ThBa₂O₄(111) surface in Pbam by r2SCAN => surface energy γ 0.76 J/m2
Bi₄CaSi₃O₁₃(112̄1) surface in P6₃ by r2SCAN => surface energy γ 0.83 J/m2
Si₂AsH₄(011) surface in Fddd by r2SCAN (remark: may be polar) => surface energy γ 0.23 J/m2
RhYO₃(130) surface in Cmcm by r2SCAN => surface energy γ 1.50 J/m2
stishovite (SiO₂) in P4₂/mnm, (210) slab by r2SCAN => surface energy γ 1.68 J/m2; vs experiment: SiO2 (amorphous): mean surface energy = 0.27 J/m² (surface enthalpy)
Al₄InP₅(310) surface in Cmc2₁ by r2SCAN => surface energy γ 0.88 J/m2
OsTi₂(0001) surface in P3̄m1 by r2SCAN => surface energy γ 2.09 J/m2
MoWZr(100) surface in Imma by PBEsol => surface energy γ 3.11 J/m2
BePbAg₂S₄(101) surface in I4̄ by r²SCAN+rVV10 => surface energy γ 0.56 J/m2
orthorhombic perovskite HfSrO₃(001) surface in Pnma by r2SCAN => surface energy γ 1.32 J/m2
MnIn23As8Se23Br in Cm, (20-1) surface by r²SCAN+rVV10 => surface energy γ 0.60 J/m2
CoCaSi₂(110) surface in Pbcm, non-spin-polarized by r2SCAN => surface energy γ 1.24 J/m2
ZrGe(111) surface in Cmcm by r2SCAN => surface energy γ 1.19 J/m2
Ir₂TeS₃(201) surface in Pnma by r²SCAN+rVV10 (remark: may be polar) => surface energy γ 1.03 J/m2
Zn3(BO3)2 in Pnnm, (101) surface by r2SCAN => surface energy γ 0.87 J/m2
MgCdS2 in P-4m2, (100) surface by r2SCAN => surface energy γ 0.57 J/m2